Calculated properties

compound	symmetry	case	theory	remark	result
Ca2RhPt3Ga4	P-4m2	neutral C interstitial, 30-atom cell	DFT (r2SCAN)	-	density of states within about 0.4 eV of the Fermi energy 0.437 states/eV per atom
PtFeRuV	No. 47	neutral vanadium vacancy (Vac_V), periodic cell with 32 atoms	DFT-PBEsol	doubtful	density of states within about 0.4 eV of the Fermi energy 1.009 states/eV per atom; spin polarization P close to the Fermi level -17.35 %; total spin magnetic moment of the cell 13.56 Bohr magnetons; maximum spin magnetic moment on a single atom 2.110 Bohr magnetons
KRuO3	R-3m	Fe substituting for Ru, 1 in 8	DFT (r2SCAN)	-	unit cell dimension a 5.319 Å; c 17.17 Å; mean distance between the dopant and its 6 nearest neighbours 1.880 Å; change in cell volume per atom -1.131 %
SnCuAu2	No. 160	zinc-for-gold substitution (Zn_Au) (11-fold site), with 12.5% zinc	HISS	-	density of states within about 0.4 eV of the Fermi energy 0.264 states/eV per atom
Sn2Ag2La	No. 139	(100) surface, slab thickness = 4.5 Å	PET-OMAD-S (machine-learned potential)	-	surface energy 0.88 J/m²
GaInPt4Y2	No. 164	(10-10) surface, slab thickness = 7.7 Å	DFT-PBEsol	doubtful	density of states within about 0.2 eV of the Fermi energy 0.473 states/eV per atom
Ga2Ba3	No. 127	neutral barium vacancy (V_Ba) (4-fold site), supercell of 30 atoms, under barium-rich conditions	DFT-PBEsol	-	E_form 1.17 eV
Ag3Al2GaS6	P31m	-	hybrid DFT (HSE06)	-	calculated band-gap energy 2.47 eV
CaN6	No. 70	selenium-for-nitrogen substitution (Se_N) (3-fold site), with 2.08% selenium	r²SCAN+D3(BJ)-ATM	-	calculated largest energy gap near the Fermi level 1.321 eV; calculated electronic gap between occupied and empty levels 1.321 eV
InCoIrSc	No. 216	neutral scandium on the indium site (Sc_In), periodic cell with 32 atoms	hybrid DFT (HSE06)	doubtful	density of states within about 0.4 eV of the Fermi energy 0.208 states/eV per atom
Ca3Mg4	P63/m	(0001) surface, 8.2 Å film	PET-OMat-S (machine-learned potential)	-	surface energy 0.47 J/m²
Ir3Ca5O12	No. 189	-	TM	-	density of states within about 0.4 eV of the Fermi energy 0.545 states/eV per atom
Ge10SiC	No. 8	neutral germanium vacancy (V_Ge) (site 8 of 10), 36-atom cell, μi = μi(pure element)	hybrid DFT (HSE06)	doubtful: it includes the strain energy of another functional's geometry	E_form 2.08 eV
1T-VS2	-	-	r²SCAN+D3(BJ)	-	density of states within about 0.4 eV of the Fermi energy 0.575 states/eV per atom; spin polarization P close to the Fermi level 66.52 %; maximum spin magnetic moment on a single atom 1.159 Bohr magnetons
VNbO5	No. 129	(100) surface, slab thickness = 13.5 Å	optPBE-vdW	doubtful: it includes the strain energy of another functional's geometry	surface energy 0.73 J/m²
Al5Co	No. 164	(10-10) surface, slab thickness = 7.3 Å	MACE-MPA-0 (machine-learned potential)	-	surface energy 1.07 J/m²